First-principles data

Within DFT (r2SCAN), Nb2CrMn5B2 (P4/mbm) is found to have a magnetic moment per atom of 0.59 μB per atom.

Within DFT (r2SCAN), Y6CoPt2 (P21/c) is found to have a magnetic moment per atom of 0.00 μB per atom.

Within DFT (r2SCAN), Hf2Ni9Cu (P4/mmm) is found to have a magnetic moment per atom of 0.15 μB per atom.

Within DFT (r2SCAN), FePd2Te2 (Ibam) is found to have a magnetic moment per atom of 0.58 μB per atom.

Within DFT (r2SCAN), Sc8Te3 (C2/m) is found to have a magnetic moment per atom of 0.02 μB per atom.

Within r²SCAN+U, Tutton's salt Rb2Fe(SO4)2·6H2O is found to have a magnetic moment per atom of 0.13 μB per atom.

TiTaFe2Ir2Al2 (P-4m2) was studied in DFT (r2SCAN), where its magnetic moment per atom equals 0.00 μB per atom.

TlPdH2Cl8 (P-1) was studied in r²SCAN+rVV10, where its magnetic moment per atom equals 0.00 μB per atom.

Within r²SCAN+U, MnCr(PO4)2 (P1) is found to have a magnetic moment per atom of 0.00 μB per atom.

Within DFT (r2SCAN), Co5Ni2Ga (Amm2) is found to have a magnetic moment per atom of 1.21 μB per atom.

Ni4B2S6O25 (P-3) was studied in r²SCAN+U, where its magnetic moment per atom equals 0.22 μB per atom.

Within r²SCAN+U+rVV10, Cs3CoCl5 (I4/mcm) is found to have a magnetic moment per atom of 0.33 μB per atom.

MnFe3P2 (Pm) was studied in DFT (r2SCAN), where its magnetic moment per atom equals 1.36 μB per atom.

C12H10Cu3N36O2 (P-1) was studied in r²SCAN+rVV10, where its magnetic moment per atom equals 0.02 μB per atom.

Within DFT (r2SCAN), TiV2Ga (Cmcm) is found to have a magnetic moment per atom of 0.00 μB per atom.

Within DFT (r2SCAN), BaAg2VS4 (I222) is found to have a magnetic moment per atom of 0.12 μB per atom.

Within r²SCAN+U, Ba2GdNpO6 (Fm-3m) is found to have a magnetic moment per atom of 0.90 μB per atom.

Within DFT (r2SCAN), ScMn6Sn4Ge2 (P6/mmm) is found to have a magnetic moment per atom of 0.00 μB per atom.

AgNiF4 (P21/c) was studied in r²SCAN+U, where its magnetic moment per atom equals 0.00 μB per atom.

Within DFT (r2SCAN), MnNi3Rh4 (Pmma) is found to have a magnetic moment per atom of 0.64 μB per atom.

Within DFT (r2SCAN), SrCo2AsN (Cmcm) is found to have a magnetic moment per atom of 0.00 μB per atom.

Within r²SCAN+U, BiGa2CrO6 (C2/c) is found to have a magnetic moment per atom of 0.00 μB per atom.

Within DFT (r2SCAN), Sr4RuNbO8 (Cmmm) is found to have a magnetic moment per atom of 0.00 μB per atom.

Within r²SCAN+U, Li6CrO5Br (I-4m2) is found to have a magnetic moment per atom of 0.08 μB per atom.